When a surface Hf atom (bonded to 6 O, and to C of the adsorbate; 3.3 Å below the adsorbate-free surface's top heavy atom) beside intact adsorbed CO on OH-terminated amorphous HfO2 (6.7 OH nm⁻²) (adsorbed at an areal density of 0.84/nm²) is calculated with r2SCAN on r2SCAN+rVV10 geometries (remark: one small patch, and a learned potential made the glass), the ground-state Bader charge of Hf is 2.61 e and the net Bader charge of the core-ionized hafnium atom, core-hole charge included is 2.75 e. When a Hf atom (in C8H20HfO4; bonded to 4 O, and to O of the surface) of reacted Hf(OEt)4 (split into C6H15HfO3 (on O) and C2H5O (on Si)) on OH-terminated amorphous SiO2 (4.1 OH nm⁻²) (adsorbed at an areal density of 0.34/nm²) is calculated with r2SCAN on r2SCAN+rVV10 geometries (remark: one small patch, and a learned potential made the glass; the surface is metastable, as it has a lower form; other products may be lower), the ground-state Bader charge of Hf is 2.59 e, the net Bader charge of the core-ionized hafnium atom, core-hole charge included is 2.75 e and the increase in the adsorbate's Bader electron population with the core hole (an overestimate of the charge transfer) is 0.19. We ran r²SCAN on a Hf atom (bonded to 7 O at 2.04 to 2.35 Å; 2.8 Å from the defect's centre; 3.5 Å into the amorphous HfO2 from the electrode's outer plane) at H on O's site (2.6 Å into the amorphous HfO2 from the electrode's outer plane) in a stack of amorphous HfO2 between TiN(001) electrodes with 5.2 more O per nm² (remark: one small model of the interface; the stack has a lower, rebuilt form; atoms move off their sites) and found that its ground-state Bader charge of Hf is 2.72 e and its electron gain on the core-hole atom in bands within about 1 eV of the Fermi level is 0.38. We ran r²SCAN on Si on Hf's site next to a vacancy of O in HfZrO4 [Pc] (polar orthorhombic phase, Hf and Zr in alternate (001) planes, charge 0, on the O site with 2 Hf at 2.04 to 2.13 Å and 1 Zr at 2.17 Å, atom: Hf with 6 O at 2.01 to 2.26 Å and 1 Si at 2.92 Å, 2.2 Å from the defect) and found that its ground-state Bader charge of Hf is 2.56 e and its change in Hf Bader charge relative to the perfect crystal is -0.10 e.